First-principles data

trigonal Mn5Fe2H13 (P-31c); r2SCAN+DMFT at 600 K with a fixed double counting; relative change in ρ at one-tenth of the assumed scattering rate: 1 %; DMFT power factor in the paramagnetic state at 600 K: 15.5 μW/(cm K²); paramagnetic DMFT electronic thermal conductivity at 600 K: 1.3 W/mK
Fe2Ni3Cu (Cmmm), (511) surface; r²SCAN; E_vac − E_F: 4.64 eV
NaSrCdAlS4 (Pc), (010) surface; r²SCAN; γ_surf: 0.27 J/m^2
rhombohedral GdAlSiO (R-3m); r²SCAN; mass density: 5.27 g/cm³; energy relative to competing phases: 126 meV atom⁻¹; cohesive energy (E_coh): 5.49 eV/atom
RaNiSe3 (P63/mmc); r2SCAN+rVV10; mass density: 6.90 g/cm³; cohesive energy (E_coh): 3.96 eV/atom; density of states at the Fermi energy: 0.241 per eV per atom
orthorhombic TaGaSi (Cmcm); r2SCAN+D4; cell volume per atom: 15.1 Å³ per atom
Sc3AsSe2 (C2/c), spin-orbit: if heavy; phonons alone in r2SCAN, at 300 K; intrinsic (phonon-limited) resistivity ρ at 300 K: 26.69 μΩ·cm; conduction-electron mean free path at 300 K calculated with r2SCAN plus any correction for spin-orbit interaction: 6.0 nm
orthorhombic InAsSe3 (Pnma); r2SCAN+rVV10; calculated minimum direct energy gap: 0.63 eV
cubic FeNiSb6(301) (Pn-3), treated as non-magnetic; r²SCAN; γ_surf: 0.93 J/m^2
monoclinic Be3V2O8 (beryllium orthovanadate) (C2); HSE; calculated minimum direct energy gap: 4.54 eV
cubic Sc4SbTe3 (Pm-3m); r2SCAN+rVV10; mass density: 5.66 g/cm³; energy relative to competing phases: 52 meV atom⁻¹; cohesive energy (E_coh): 4.67 eV/atom; density of states at the Fermi energy: 0.60 per eV per atom
tetragonal TcRuSi (I4mm), spin-orbit: if heavy; anisotropic Eliashberg theory in r2SCAN; superconducting transition temperature from anisotropic Eliashberg theory in r2SCAN, including any correction for spin-orbit coupling: 7.3 K
orthorhombic Sr4V3C3Cl4F4 (Cmcm); r²SCAN; net magnetization: 0.00 μ_B/atom
Cs2LuGaO4 (P1), (1-21) surface; r²SCAN; γ_surf: 0.74 J/m^2
monoclinic RbTlCdSe3 (C2); HSE; calculated bandgap energy: 1.63 eV
Sc7Se6S (R-3), spin-orbit: if heavy; linear response in r2SCAN; electron-phonon mass enhancement parameter λ: 0.41